Simulation summary

InCu2Y2 (P4/mbm) (r2SCAN structure) was studied in r2SCAN with spin–orbit coupling, where its resistivity–mean free path product for transport along a, constant-λ approximation equals 17.7 ×10⁻¹⁶ Ω m², its ρλ along the c axis at constant λ equals 9.20 ×10⁻¹⁶ Ω m² and its ratio λ/⟨σ⟩ of mean free path to direction-averaged conductivity (constant λ) equals 13.5 ×10⁻¹⁶ Ω m².
Within LAK, Li2AuGa (F-43m) (r2SCAN structure) is found to have a ρλ at constant λ of 8.92 ×10⁻¹⁶ Ω m².
Within r2SCAN, Sn6Au4K (Fddd) (r2SCAN structure, axes a < b < c) is found to have a resistivity–mean free path product for transport along a, constant-λ approximation of 22.1 ×10⁻¹⁶ Ω m², a ρ₀λ product along b (constant mean free path approximation) of 19.4 ×10⁻¹⁶ Ω m², a ρλ along the c axis at constant λ of 59.6 ×10⁻¹⁶ Ω m² and a ratio λ/⟨σ⟩ of mean free path to direction-averaged conductivity (constant λ) of 26.4 ×10⁻¹⁶ Ω m².
Within LAK, AuMg2 (Pnma) (r2SCAN structure, axes b < a < c) is found to have a resistivity–mean free path product for transport along a, constant-λ approximation of 12.1 ×10⁻¹⁶ Ω m², a ρ₀λ product along b (constant mean free path approximation) of 10.1 ×10⁻¹⁶ Ω m², a ρλ along the c axis at constant λ of 10.3 ×10⁻¹⁶ Ω m² and a ratio λ/⟨σ⟩ of mean free path to direction-averaged conductivity (constant λ) of 10.8 ×10⁻¹⁶ Ω m².
Sn4RuLi (I4/mcm) (r2SCAN structure) was studied in LAK, where its resistivity–mean free path product for transport along a, constant-λ approximation equals 30.3 ×10⁻¹⁶ Ω m², its ρλ along the c axis at constant λ equals 13.5 ×10⁻¹⁶ Ω m² and its ratio λ/⟨σ⟩ of mean free path to direction-averaged conductivity (constant λ) equals 21.4 ×10⁻¹⁶ Ω m².
Within LAK, OsYB2 (Pnma) (r2SCAN structure, axes b < a < c) is found to have a resistivity–mean free path product for transport along a, constant-λ approximation of 29.3 ×10⁻¹⁶ Ω m², a ρ₀λ product along b (constant mean free path approximation) of 35.9 ×10⁻¹⁶ Ω m², a ρλ along the c axis at constant λ of 40.9 ×10⁻¹⁶ Ω m² and a ratio λ/⟨σ⟩ of mean free path to direction-averaged conductivity (constant λ) of 34.7 ×10⁻¹⁶ Ω m².
Within PBEsol, Heusler AlZrPd2 (Fm-3m) (remark: not checked against measurements; the phonons aren't converged; the lattice has imaginary phonons at 295 K in one or more functionals) is found to have a ρλ at constant λ of 10.9 ×10⁻¹⁶ Ω m².
Au4Ca3 (R-3) (r2SCAN structure) was studied in HSE06, where its resistivity–mean free path product for transport along a, constant-λ approximation equals 24.4 ×10⁻¹⁶ Ω m², its ρλ along the c axis at constant λ equals 21.3 ×10⁻¹⁶ Ω m² and its ratio λ/⟨σ⟩ of mean free path to direction-averaged conductivity (constant λ) equals 23.3 ×10⁻¹⁶ Ω m².
Within LAK, Zr5Ir3 (P63/mcm) (r2SCAN structure) is found to have a resistivity–mean free path product for transport along a, constant-λ approximation of 27.4 ×10⁻¹⁶ Ω m², a ρλ along the c axis at constant λ of 11.7 ×10⁻¹⁶ Ω m² and a ratio λ/⟨σ⟩ of mean free path to direction-averaged conductivity (constant λ) of 19.0 ×10⁻¹⁶ Ω m².
GaNi2 (P63/mmc) (r2SCAN structure) was studied in HSE06 (remark: the lattice has imaginary phonons at 295 K in one or more functionals), where its resistivity–mean free path product for transport along a, constant-λ approximation equals 9.40 ×10⁻¹⁶ Ω m², its ρλ along the c axis at constant λ equals 24.7 ×10⁻¹⁶ Ω m² and its ratio λ/⟨σ⟩ of mean free path to direction-averaged conductivity (constant λ) equals 11.8 ×10⁻¹⁶ Ω m².
CuMg4La (P-62m) (r2SCAN structure) was studied in PBEsol, where its resistivity–mean free path product for transport along a, constant-λ approximation equals 36.7 ×10⁻¹⁶ Ω m², its ρλ along the c axis at constant λ equals 9.62 ×10⁻¹⁶ Ω m² and its ratio λ/⟨σ⟩ of mean free path to direction-averaged conductivity (constant λ) equals 18.9 ×10⁻¹⁶ Ω m².
Within r2SCAN with spin–orbit coupling, Pb5Rh4 (Fmmm) (r2SCAN structure, axes a < b < c) is found to have a resistivity–mean free path product for transport along a, constant-λ approximation of 40.7 ×10⁻¹⁶ Ω m², a ρ₀λ product along b (constant mean free path approximation) of 38.3 ×10⁻¹⁶ Ω m², a ρλ along the c axis at constant λ of 21.5 ×10⁻¹⁶ Ω m² and a ratio λ/⟨σ⟩ of mean free path to direction-averaged conductivity (constant λ) of 30.9 ×10⁻¹⁶ Ω m².
Ru2LuSi2 (I4/mmm) (r2SCAN structure) was studied in LAK, where its resistivity–mean free path product for transport along a, constant-λ approximation equals 15.0 ×10⁻¹⁶ Ω m², its ρλ along the c axis at constant λ equals 10.1 ×10⁻¹⁶ Ω m² and its ratio λ/⟨σ⟩ of mean free path to direction-averaged conductivity (constant λ) equals 12.9 ×10⁻¹⁶ Ω m².
Within r2SCAN, Rh2LiSi2 (P4/mbm) (r2SCAN structure) is found to have a resistivity–mean free path product for transport along a, constant-λ approximation of 19.7 ×10⁻¹⁶ Ω m², a ρλ along the c axis at constant λ of 17.3 ×10⁻¹⁶ Ω m² and a ratio λ/⟨σ⟩ of mean free path to direction-averaged conductivity (constant λ) of 18.8 ×10⁻¹⁶ Ω m².
Within PBEsol, Zn2Sr (Imma) (r2SCAN structure, axes a < c < b) is found to have a resistivity–mean free path product for transport along a, constant-λ approximation of 19.2 ×10⁻¹⁶ Ω m², a ρ₀λ product along b (constant mean free path approximation) of 19.4 ×10⁻¹⁶ Ω m², a ρλ along the c axis at constant λ of 18.7 ×10⁻¹⁶ Ω m² and a ratio λ/⟨σ⟩ of mean free path to direction-averaged conductivity (constant λ) of 19.1 ×10⁻¹⁶ Ω m².
Within r2SCAN with spin–orbit coupling, OsTiGe (Ima2) (r2SCAN structure, axes c < a < b) is found to have a resistivity–mean free path product for transport along a, constant-λ approximation of 31.1 ×10⁻¹⁶ Ω m², a ρ₀λ product along b (constant mean free path approximation) of 73.7 ×10⁻¹⁶ Ω m², a ρλ along the c axis at constant λ of 66.5 ×10⁻¹⁶ Ω m² and a ratio λ/⟨σ⟩ of mean free path to direction-averaged conductivity (constant λ) of 49.4 ×10⁻¹⁶ Ω m².
PdBa2P3 (P21/c) (r2SCAN structure, axes a < b < c) was studied in r2SCAN with spin–orbit coupling (remark: without dispersion, so weakly bound layers or chains may lie too far apart), where its ratio λ/⟨σ⟩ of mean free path to direction-averaged conductivity (constant λ) equals 50.0 ×10⁻¹⁶ Ω m².
Within r2SCAN, Ba3Li4Sb4 (Immm) (r2SCAN structure, axes a < b < c) (remark: without dispersion, so weakly bound layers or chains may lie too far apart; its Fermi surface is small, so slight doping could change this greatly; it has a gap, or nearly one, in some functional, so may be no metal) is found to have a resistivity–mean free path product for transport along a, constant-λ approximation of 497 ×10⁻¹⁶ Ω m², a ρ₀λ product along b (constant mean free path approximation) of 232 ×10⁻¹⁶ Ω m², a ρλ along the c axis at constant λ of 5370 ×10⁻¹⁶ Ω m² and a ratio λ/⟨σ⟩ of mean free path to direction-averaged conductivity (constant λ) of 461 ×10⁻¹⁶ Ω m².
Within r2SCAN, Ir3Lu5 (P63/mcm) (r2SCAN structure) is found to have a resistivity–mean free path product for transport along a, constant-λ approximation of 29.1 ×10⁻¹⁶ Ω m², a ρλ along the c axis at constant λ of 28.1 ×10⁻¹⁶ Ω m² and a ratio λ/⟨σ⟩ of mean free path to direction-averaged conductivity (constant λ) of 28.8 ×10⁻¹⁶ Ω m².
Rh2SrP2 (I4/mmm) (r2SCAN structure) was studied in r2SCAN with spin–orbit coupling, where its resistivity–mean free path product for transport along a, constant-λ approximation equals 12.6 ×10⁻¹⁶ Ω m², its ρλ along the c axis at constant λ equals 17.9 ×10⁻¹⁶ Ω m² and its ratio λ/⟨σ⟩ of mean free path to direction-averaged conductivity (constant λ) equals 14.0 ×10⁻¹⁶ Ω m².
NiYC2 (Amm2) (r2SCAN structure, axes a < b < c) was studied in PBEsol (remark: the lattice has imaginary phonons at 295 K in one or more functionals), where its resistivity–mean free path product for transport along a, constant-λ approximation equals 10.4 ×10⁻¹⁶ Ω m², its ρ₀λ product along b (constant mean free path approximation) equals 34.0 ×10⁻¹⁶ Ω m², its ρλ along the c axis at constant λ equals 50.6 ×10⁻¹⁶ Ω m² and its ratio λ/⟨σ⟩ of mean free path to direction-averaged conductivity (constant λ) equals 20.7 ×10⁻¹⁶ Ω m².
Within PBEsol, blue gold (In2Au) (r2SCAN structure) is found to have a ρλ at constant λ of 11.3 ×10⁻¹⁶ Ω m².
Within HSE06, LaPdO3 (Pnma) (r2SCAN structure, axes c < a < b) is found to have a resistivity–mean free path product for transport along a, constant-λ approximation of 13.4 ×10⁻¹⁶ Ω m², a ρ₀λ product along b (constant mean free path approximation) of 63.6 ×10⁻¹⁶ Ω m², a ρλ along the c axis at constant λ of 15.3 ×10⁻¹⁶ Ω m² and a ratio λ/⟨σ⟩ of mean free path to direction-averaged conductivity (constant λ) of 19.3 ×10⁻¹⁶ Ω m².
Within HSE06, AgCa2Si3 (Fmmm) (r2SCAN structure, axes a < b < c) is found to have a resistivity–mean free path product for transport along a, constant-λ approximation of 46.2 ×10⁻¹⁶ Ω m², a ρ₀λ product along b (constant mean free path approximation) of 98.7 ×10⁻¹⁶ Ω m², a ρλ along the c axis at constant λ of 76.0 ×10⁻¹⁶ Ω m² and a ratio λ/⟨σ⟩ of mean free path to direction-averaged conductivity (constant λ) of 66.7 ×10⁻¹⁶ Ω m².
CuScSi (Pnma) (r2SCAN structure, axes b < a < c) was studied in LAK, where its resistivity–mean free path product for transport along a, constant-λ approximation equals 58.1 ×10⁻¹⁶ Ω m², its ρ₀λ product along b (constant mean free path approximation) equals 30.3 ×10⁻¹⁶ Ω m², its ρλ along the c axis at constant λ equals 30.1 ×10⁻¹⁶ Ω m² and its ratio λ/⟨σ⟩ of mean free path to direction-averaged conductivity (constant λ) equals 35.9 ×10⁻¹⁶ Ω m².
Within r2SCAN, D019 Rh3Mo (P63/mmc) (remark: not checked against measurements) is found to have a resistivity–mean free path product for transport along a, constant-λ approximation of 9.78 ×10⁻¹⁶ Ω m², a ρλ along the c axis at constant λ of 7.71 ×10⁻¹⁶ Ω m² and a directionally averaged resistivity–mean free path product, constant-λ approximation of 8.98 ×10⁻¹⁶ Ω m².
Within LAK, Al2Ru3B2 (Cmmm) (r2SCAN structure, axes c < a < b) is found to have a resistivity–mean free path product for transport along a, constant-λ approximation of 13.7 ×10⁻¹⁶ Ω m², a ρ₀λ product along b (constant mean free path approximation) of 23.6 ×10⁻¹⁶ Ω m², a ρλ along the c axis at constant λ of 11.7 ×10⁻¹⁶ Ω m² and a ratio λ/⟨σ⟩ of mean free path to direction-averaged conductivity (constant λ) of 14.9 ×10⁻¹⁶ Ω m².
Hf2Zn (I4/mmm) (r2SCAN structure) was studied in r2SCAN, where its resistivity–mean free path product for transport along a, constant-λ approximation equals 10.6 ×10⁻¹⁶ Ω m², its ρλ along the c axis at constant λ equals 20.9 ×10⁻¹⁶ Ω m² and its ratio λ/⟨σ⟩ of mean free path to direction-averaged conductivity (constant λ) equals 12.7 ×10⁻¹⁶ Ω m².
Within PBEsol, Ag5Sr (P6/mmm) (r2SCAN structure) is found to have a resistivity–mean free path product for transport along a, constant-λ approximation of 14.8 ×10⁻¹⁶ Ω m², a ρλ along the c axis at constant λ of 8.48 ×10⁻¹⁶ Ω m² and a ratio λ/⟨σ⟩ of mean free path to direction-averaged conductivity (constant λ) of 11.9 ×10⁻¹⁶ Ω m².
Rh3YSi2 (Imma) (r2SCAN structure, axes c < a < b) was studied in HSE06, where its resistivity–mean free path product for transport along a, constant-λ approximation equals 23.8 ×10⁻¹⁶ Ω m², its ρ₀λ product along b (constant mean free path approximation) equals 70.8 ×10⁻¹⁶ Ω m², its ρλ along the c axis at constant λ equals 76.3 ×10⁻¹⁶ Ω m² and its ratio λ/⟨σ⟩ of mean free path to direction-averaged conductivity (constant λ) equals 43.3 ×10⁻¹⁶ Ω m².
Within LAK, Pt2LuSi (Pnma) (r2SCAN structure, axes c < b < a) is found to have a resistivity–mean free path product for transport along a, constant-λ approximation of 36.0 ×10⁻¹⁶ Ω m², a ρ₀λ product along b (constant mean free path approximation) of 18.8 ×10⁻¹⁶ Ω m², a ρλ along the c axis at constant λ of 18.1 ×10⁻¹⁶ Ω m² and a ratio λ/⟨σ⟩ of mean free path to direction-averaged conductivity (constant λ) of 22.0 ×10⁻¹⁶ Ω m².
Pd5Sr (P6/mmm) (r2SCAN structure) was studied in LAK, where its resistivity–mean free path product for transport along a, constant-λ approximation equals 13.6 ×10⁻¹⁶ Ω m², its ρλ along the c axis at constant λ equals 7.51 ×10⁻¹⁶ Ω m² and its ratio λ/⟨σ⟩ of mean free path to direction-averaged conductivity (constant λ) equals 10.7 ×10⁻¹⁶ Ω m².